Simulation summary

| Formula | Space group | System | Functional | Remark | Result |
|---|---|---|---|---|---|
| HF adsorbed on Ge(100)-(2×1) with one OH and one H per dimer, all OH on the same side of the row | - | coverage 0.78 × 10¹⁴ cm⁻², molecular state | RPA+rSE@PBEsol//r²SCAN+rVV10 | not checked against measurements | adsorption energy (negative if bound) -0.76 eV |
| third transition state in the aqueous cleavage of the Si-N bond of Si(NHSiH3)2F-NHSiH3 (a cluster model of silicon nitride) by HF with H3O⁺ | - | 3 further explicit waters, etchant at 1 mol/L, its parts already together, associative path; at this point: Si-O forms | B3LYP-D4/C-PCM | - | Si–N distance to the leaving group 1.712 Å; abs(ν<sub>imag</sub>) 95 cm^-1; interatomic distance r(Si-O) for the developing bond 2.838 Å; attack angle relative to the bond to the leaving group 177 degrees |
| gaseous ReO3(NH2) | - | name: amidotrioxorhenium | ωB97X-D3(BJ) | - | net Hirshfeld charge on the Re atom 0.89 e; Hirshfeld charge on each O atom -0.30 e; q<sub>Hirshfeld</sub>(NH2 ligand) 0.01 e |
| gaseous AlF3(NHMe2)⁺ | - | doublet, in loosely held pieces, cation of: (dimethylamine)trifluoroaluminium | ωB97X-D3(BJ) | - | zero point energy (ZPE) 2.705 eV |
| gaseous PMe2I | - | - | PBE0-D3(BJ) | - | electric dipole moment 2.45 D; ε<sub>HOMO</sub> -6.75 eV; calculated HOMO–LUMO gap 5.42 eV; vibrational zero-point energy 200.0 kJ/mol; S°_298 343 J/(mol K); harmonic frequency of the mode with the highest IR intensity 893 cm^-1 |
| α-cristobalite SiO2(101) with 4.9 NH2 per nm² | - | band of the wag of NH2 bonded to Hf and Si (the higher in wavenumber of 2 such; one mode per cell) at the reacting site after the step N-H* + HfCl4 → N-HfCl3* + HCl, 1.6 nm² cell | r²SCAN+rVV10 | such values missed their lab check in r2SCAN+rVV10; one of several forms of this termination; the product may have lower forms | wave number (harmonic) 966 cm^-1 |
| the reaction Al(CH3)* + H* → Al* + CH4* on Ru(10-15) | - | - | harmonic transition-state theory on RPBE//rev-vdW-DF2 | - | log10(k<sub>f</sub>/s⁻¹) at 200 °C, per site at unit coverages -2.4; log10(k<sub>f</sub>/s⁻¹) at 300 °C, per site at unit coverages 0.2; log10(k<sub>f</sub>/s⁻¹) at 400 °C, per site at unit coverages 2.1; log10 of the reverse rate constant in s⁻¹ at 300 °C, per site at unit coverages 3.1 |
| partially F-substituted Si(100)-(2×1):H (one H per dimer atom, 1.7 H nm⁻² exchanged for F) | - | removal of one surface atom as SiF2(g), 1.18 nm² slab cell | r²SCAN+rVV10 | not checked against measurements; an upper bound | ΔE<sub>removal</sub> at the most favorable site found, with any ligands drawn from the surface 5.44 eV |
| bixbyite In<sub>2</sub>O<sub>3</sub> | No. 206 | vacancy–Cl complex (v<sub>O</sub>–Cl<sub>O</sub>), at the global minimum of its migration energy profile | r2SCAN | a rival form or path lies close; not checked against measurements | algebraically smallest eigenvalue of P<sub>ij</sub>, the elastic dipole tensor, in the +3 charge state with E<sub>F</sub> at the valence-band edge (positive if the crystal expands) 11.0 eV; intermediate principal component of the defect elastic dipole in charge state +3, Fermi energy at the valence-band maximum, positive for a defect that expands the host 17.7 eV; highest principal component of the elastic dipole tensor, P<sub>max</sub> (charge state +3, Fermi level at the valence band maximum, positive for expansion of the host) 21.7 eV |
| bare amorphous InGaZnO4 | - | C atom (bonded to 3 F and C; C-F 1.33 to 1.39 Å, C-C 1.51 Å) of intact adsorbed hexafluoroacetylacetone (enol), coverage 0.86 per nm² | r²SCAN+rVV10 | one small patch, and a learned potential made the glass; at best metastable, as a reacted form is lower; a bond of the surface opens | z coordinate relative to the highest non-hydrogen atom of the slab without adsorbate 1.5 Å |
| an O dangling bond (backed by one Si) near the interface of SiO2 on Si(001) | - | 4.0 Å into the amorphous SiO2 from interface 1 | r2SCAN | one site in one model; shallow levels aren't counted; a metastable neutral radical may be missing | stable charge state throughout the Si band gap -1 e |
| the gas-phase dissociative ionization e⁻ + GaMePh → GaPh⁺ + CH3 + 2 e⁻ | - | - | ωB97M-V//ωB97X-D3(BJ) | not checked against measurements | thermochemical threshold at 0 K 9.02 eV |
| the gas-phase dissociation GaHMe⁺ → GaMe⁺ + H | - | - | ωB97M-V//ωB97X-D3(BJ) | not checked against measurements | D(0 K) 2.99 eV |
| zinc-blende InAs | F-43m | Sb on In's site | r²SCAN+rVV10 with HSE06 band edges | a further charge may be stable; this method missed its lab check | max. stable charge state q 2 e; lower end of the stable charge-state range 1 e |
| monoclinic HfO<sub>2</sub> | - | Ir interstitial defect (Ir<sub>i</sub>), total spin moment of 0 μB in the +3 charge state and 1 μB in the +2 charge state | r2SCAN | a lower electronic state was found; from an extrapolated curve; such barriers missed their lab check, and real ones can be far lower | classical electron capture barrier at charge +3 from the configuration coordinate diagram 0.20 eV |
| 4H-SiC | - | vacancy–Ge complex (v<sub>C</sub>–Ge<sub>Si</sub>), 4H polytype, charge -1, spin 1/2, on the hexagonal site of C and the hexagonal site of Si, about C1 symmetry, nucleus: Si with 4 C at 1.88 to 1.90 Å, 3.09 Å from the atom with the most spin | DD-PBE0 on HSE06 geometries | - | atomic spin population (Voronoi partitioning) 0.024 electrons |
| missing oxygen atom near the interface of o-Hf<sub>0.5</sub>Zr<sub>0.5</sub>O<sub>2</sub>(100) on a-SiO<sub>2</sub> | - | 4.5 Å into the orthorhombic Hf<sub>0.5</sub>Zr<sub>0.5</sub>O<sub>2</sub> layer from interface 2, coordinated by 1 Hf plus 2 Zr | HSE06 | one site in one model; a metastable level; this method missed its lab check | Fermi energy, from the orthorhombic Hf<sub>0.5</sub>Zr<sub>0.5</sub>O<sub>2</sub> VBM, at which charge states 0 and -1 are equally stable 5.11 eV; transition level below conduction band of orthorhombic Hf0.5Zr0.5O2 (0/-1) 0.46 eV; E<sub>t</sub> − E<sub>v</sub> (0/-1), a-SiO<sub>2</sub> 5.50 eV; E<sub>CBM</sub>(a-SiO<sub>2</sub>) − ε(0/-1) 1.97 eV; Fermi energy, from the orthorhombic Hf<sub>0.5</sub>Zr<sub>0.5</sub>O<sub>2</sub> VBM, at which charge states -1 and -2 are equally stable 5.10 eV; transition level below conduction band of orthorhombic Hf0.5Zr0.5O2 (-1/-2) 0.47 eV |
| amorphous In-Ga-Zn oxide (In:Ga:Zn = 2:1:2) | - | O atom (bonded to 3 In and 1 Zn; 3.05 Å from the defect) at an O vacancy holding one H (charge -1; as H on metal; the missing O was bonded to 2 In, 1 Ga and 1 Zn; nearest metals Zn at 1.9 Å, In at 2.0 Å, In at 2.5 Å, Ga at 2.6 Å and Zn at 3.2 Å) | LAK on r²SCAN geometries | such values missed their lab check; a learned potential made the glass; metals trap two of the electrons, and in HSE06 such forms are almost never as stable as charge +1 | ¹⁷O quadrupolar coupling constant C_Q 2.17 MHz |
| polar orthorhombic (Pca21) HfO2 with Ti on 6.25% of the cation sites | - | (001) film at -3% biaxial strain, one quasi-random Hf30Ti2O64 cell, uniform polarization reversal through the tetragonal structure | r2SCAN | the same calculation in r2SCAN+rVV10 missed its lab check; the tetragonal structure is no minimum here, so the path may pass by others; real films switch at far lower fields | intrinsic coercive field from the maximum slope of the switching path, forward 21.4 MV/cm; intrinsic coercive field for backward switching, from the steepest slope of the energy path 21.5 MV/cm |
| Sr- and W-codoped o-ZrO<sub>2</sub> (Pca2₁), Sr at 3.12% and W at 3.12% of the cation sublattice | - | no applied stress, one SQS realization with cell contents Zr<sub>30</sub>SrWO<sub>64</sub> | r²SCAN+rVV10 | - | mass density ρ 6.123 g/cc; effective polar-mode frequency 295 cm^-1 |
| Rh2B | Pnma | - | rev-vdW-DF2 | - | phonon cutoff frequency ν<sub>max</sub>, excluding LO–TO splitting 562 cm^-1; phonon zero-point energy 0.046 eV per atom; vibrational contribution to the molar entropy at 298 K, per mole of formula units 80.7 J/(mol K) |
| third intermediate in the aqueous cleavage of the Si-N bond of Si(NH2)2F-NHSiH3 (a cluster model of silicon nitride) by acid hydrolysis with H3O⁺ | - | 1 further explicit water, etchant at 1 mol/L, associative path; at this point: adduct | B3LYP-D4/C-PCM | - | Si–N distance to the leaving group 1.977 Å |
| gas-phase reaction Ni(CO)2 → Ni(CO) + CO | - | - | PBE0-D3(BJ) | this method missed its lab check | bond dissociation enthalpy, ΔH_298 189.9 kJ/mol; entropy of reaction at 298 K and 1 bar 132 J/(mol K) |
| gas-phase ion-pair formation e⁻ + SiH3(NEt2) → SiH3⁻ + NEt2⁺ (rearranged) + e⁻ | - | - | ωB97M-V//ωB97X-D3(BJ) | not checked against measurements | thermochemical threshold at 0 K 7.43 eV |
| SiCH3* → CH3* + Si* on the Ni/Si-terminated NiSi(111) surface | - | - | harmonic transition-state theory on optB88-vdW//rev-vdW-DF2 | the same calculation in rev-vdW-DF2 missed its lab check on barriers | decadic logarithm of the forward rate coefficient in s⁻¹ at 200 °C -1.2; decadic logarithm of the forward rate coefficient in s⁻¹ at 300 °C 1.2; decadic logarithm of the forward rate coefficient in s⁻¹ at 400 °C 2.8; log10 of the reverse rate constant in s⁻¹ at 300 °C, per site at unit coverages -1.2 |
| the reaction CH3N(C)CHC* → CH3NC* + CHC* on Al/Co-terminated CoAl(110) | - | - | rev-vdW-DF2 | not checked against measurements; the program warned about an electronic state | reaction energy at infinite separation of the adsorbed species 0.28 eV |
| one tin atom on an unsupported InSe monolayer with one selenium vacancy on the upper side | - | - | HSE06+rVV10 on r²SCAN+rVV10 geometries | not checked against measurements; a trap on the path costs more to leave; assumes that the spin changes freely | permeation barrier through the sheet from the upper side, relative to the adsorption site where the atom lands 2.25 eV; penetration barrier from below, relative to the landing site 1.78 eV |
| single Mo atom on freestanding graphene with a four-atom vacancy (one C atom and its three neighbours missing) | - | - | RPBE on r²SCAN+rVV10 geometries | the same calculation in r2SCAN+rVV10 missed its lab check | adsorption energy at the most stable site, relative to the isolated atom (positive = bound) 3.64 eV; energy change from an adatom on the pristine sheet to the most stable site -3.81 eV |
| gas-phase reaction BiEt3 → BiEt2 + Et | - | - | a collision-limit estimate on ωB97M(2)//PBE0-D3(BJ) | not checked against measurements | common logarithm of an upper bound on the high-pressure-limit rate constant in s⁻¹ at 200 °C -2.6; common logarithm of an upper bound on the high-pressure-limit rate constant in s⁻¹ at 300 °C 1.4; common logarithm of an upper bound on the high-pressure-limit rate constant in s⁻¹ at 400 °C 4.2 |
| amorphous indium gallium zinc oxide with an atomic ratio of In:Ga:Zn = 10:1:1 | - | O atom (bonded to 3 In and 1 Zn; 3.02 Å from the defect) at interstitial H (charge -1; as a hydroxyl; nearest metals In at 2.6 Å, In at 2.7 Å, In at 2.7 Å, In at 2.8 Å and In at 2.9 Å) | LAK on r²SCAN geometries | such values missed their lab check; a learned potential made the glass; it may ionize in a larger cell; metals trap two of the electrons, and in HSE06 such forms are almost never as stable as charge +1 | ¹⁷O quadrupolar coupling constant C_Q -2.70 MHz |
| NH-terminated TiN(111) (a full NH monolayer on the sites of the next N layer) | - | reaction N-H* + MoO2Cl2 → N-MoO2Cl* + HCl, supercell area 0.93 nm², p<sub>gas</sub> = 10 Pa | transition-state theory on rev-vdW-DF2//r²SCAN+rVV10 | this method missed its lab check on sticking probabilities; crowded by its periodic images; the adsorbed molecule is an ion | log10(net TOF / s⁻¹) at 150 °C, without competing reactions -3.3; log10(net TOF / s⁻¹) at 250 °C, without competing reactions -2.9; log10(net TOF / s⁻¹) at 350 °C, without competing reactions -2.5; log10(net TOF / s⁻¹) at 450 °C, without competing reactions -2.2 |
| ZrB<sub>2</sub> | No. 191 | AlB<sub>2</sub>-type phase, under pure shear stress on (11-22) along [-1-123] | RPBE | not checked against measurements | engineering shear strain γ<sub>m</sub> corresponding to the stress maximum 31.5 % |